Calculated properties

Calculations on gaseous W(CO)2(N2) (name: dicarbonyl(dinitrogen)tungsten) with binary-encounter-Bethe (BEB) theory on Hartree-Fock orbitals with an ωB97M-V threshold (remark: not checked against measurements; Hartree-Fock's electronic state may differ from DFT's) yield an electron-impact ionization rate coefficient (Maxwellian electrons, kT = 2 eV) of 1.3e-15 m³/s, an electron-impact ionization rate coefficient (Maxwellian electrons, kT = 3 eV) of 6.5e-15 m³/s, an electron-impact ionization rate coefficient (Maxwellian electrons, kT = 5 eV) of 2.9e-14 m³/s and an electron-impact ionization rate coefficient (Maxwellian electrons, kT = 10 eV) of 1.2e-13 m³/s.
Calculations on the reaction CHNH2* → CHNH* + H* on Al/Co-terminated CoAl(110) with harmonic transition-state theory on rev-vdW-DF2 (remark: this method missed its lab check on barriers) yield a log10 of the forward rate constant in s⁻¹ (200 °C) of 6.4, a log10 of the forward rate constant in s⁻¹ (300 °C) of 7.6, a log10 of the forward rate constant in s⁻¹ (400 °C) of 8.5 and a log10 of the backward rate constant in s⁻¹ (300 °C, per site at unit coverages) of -2.4.